Calculated properties

Crystal; Space group; Theory; Result; observed
hexagonal Pd2Ge; -; PBEsol; "unit-cell parameter a 6.702 Å; cell length c 3.406 Å; mass density 10.73 g/cm³; mean NN distance 2.521 Å; shortest Ge–X distance (X in the first shell) 2.471 Å; maximum first-shell bond length around germanium 2.680 Å"; a = 6.673, c = 3.386 Å (Fe2P type), density = 10.69 g/cm³ (Fe2P type, X-ray density)
Ga3MnSr2O8; P21, No. 4; PBE+U; "unit-cell parameter a 5.508 Å; b-axis length 9.035 Å; cell length c 8.426 Å; β (conventional cell) 93.00 °"; -